DFT results

* Sr2GdOsO6 [C2/m], face: (1 0 0): DFT-r2SCAN OER overpotential 1.46 V, free energy change from *OH to *O 0.37 eV, ΔG(*OH) -0.06 eV
* Magnéli phase V$_4$O$_7$, face: (0 1 1): r²SCAN+U OER overpotential 1.37 V, free energy change from *OH to *O 0.29 eV, ΔG(*OH) 0.07 eV
* orthorhombic Y$_2$CrSbO$_7$ [Imma], u: Cr 0: r²SCAN+U with 0 eV on Cr OER overpotential 0.65 V, free energy change from *OH to *O 1.38 eV, ΔG(*OH) 0.99 eV